amorphous HfO2 surface with 6.7 F atoms per nm², reaction MoO2Cl2 → MoO2Cl* + Cl* at a full inhibitor layer of (dimethylamino)trimethylsilane (bound by SiMe3(NMe2) + F* → C2H6N* + SiC3H9F; 2.5 per nm²), less one molecule per cell,, cell footprint 1.19 nm², gas pressure set to 10 Pa; transition-state theory on HSE06-D3(BJ)//r²SCAN+rVV10 (remark: not checked against measurements; one patch of a glass that a learned potential made; the product can fall back, so it assumes a further step that takes 1 s; the slab has a lower form; with estimated vibrations); log10 of the net turnover frequency in s⁻¹ at 250 °C, neglecting competing reactions: -3.0; log10 of the net turnover frequency in s⁻¹ at 400 °C, neglecting competing reactions: -5.1; log10 of the net turnover frequency in s⁻¹ at 550 °C, neglecting competing reactions: -6.6
bare TiN(100) slab, reaction RuCpEt(CO)2 → Ru(C5H5)(CO)2* + Et* (RuCpEt(CO)2 = dicarbonyl(cyclopentadienyl)(ethyl)ruthenium) at a full inhibitor layer of bis(dimethylamino)dimethylsilane (bound by SiMe2(NMe2)2 → SiC4H12N* + C2H6N*; 1.1 per nm²), less one molecule per cell,, lateral cell area: 1.78 nm²; r²SCAN+rVV10 (remark: its electronic state is in doubt); qB(reacting Ti, TS) from Bader charge analysis: 1.88 e; qB(reacting Ru, TS) from Bader charge analysis: 0.77 e; qB(reacting C, TS) from Bader charge analysis: -0.34 e
bare (110) face of tungsten, MoCl5 adsorbed on a full inhibitor layer of phenol (bound by phenol → C6H5O* + ½ H2; 2.7 per nm²), less one molecule per cell,, lateral cell area: 1.48 nm²; r²SCAN+rVV10 (remark: not checked against measurements); molecular adsorption energy (negative if bound): -4.59 eV
α-cristobalite SiO2(101) with 4.9 Si-H per nm², reaction Si-H* + Hf(MeCp)2Me(OMe) → Si-Hf(MeCp)2(OMe)* + CH4 (Hf(MeCp)2Me(OMe) = methoxo(methyl)bis(methylcyclopentadienyl)hafnium), 1.63 nm² cell, gas at 10 Pa; transition-state theory on rev-vdW-DF2//r²SCAN+rVV10 (remark: this method missed its lab check on sticking probabilities; with estimated vibrations); log10 of the net turnover frequency in s⁻¹ at 150 °C, neglecting competing reactions: -18.9; log10 of the net turnover frequency in s⁻¹ at 250 °C, neglecting competing reactions: -16.1; log10 of the net turnover frequency in s⁻¹ at 350 °C, neglecting competing reactions: -14.2; log10 of the net turnover frequency in s⁻¹ at 450 °C, neglecting competing reactions: -12.8